First-principles data

Formula, System, Theory, Remark, Result
SiO₂ on (001)-oriented Si, "Si dangling bond (backed by three Si, a model of the Pb1 centre) near the interface, 0.7 Å from interface 2 on the Si side", hybrid DFT (HSE06), one site in one model, "net magnetic moment (spin only) in charge state 0 1 μ_B; minimum bond length at the Si atom (Si–Si bond), charge state 0 2.331 Å; IAO charge on the silicon atom (q = 0) -0.12 e; largest Hirshfeld-projected spin on any one atom, an Si atom, charge state 0 0.60 μ_B"
O vacancy near the interface of SiO₂ on the polar faces of 4H-SiC, "0.7 Å into the amorphous SiO2 from interface 2, the C face, (000-1), of 4H-SiC against SiO2, at a site bonded to 1 C + 1 Si", hybrid DFT (HSE06), one site in one model, "net magnetic moment (spin only) in charge state -1 1 μ_B; closest C···Si approach across the vacancy at charge state -1 2.76 Å; largest Hirshfeld-projected spin on any one atom, an Si atom, charge state -1 0.45 μ_B"
V_O + N near the interface of a-SiO₂ on a-InGaZnO₄, "z = 0.8 Å into amorphous InGaZnO₄, with z = 0 at interface 1", hybrid DFT (HSE06), one site in one model, "net magnetic moment (spin only) in charge state -1 0.00 μ_B; nearest-neighbor distance of the N atom, to Si, charge state -1 1.691 Å; IAO charge on the nitrogen atom (q = -1) -1.08 e"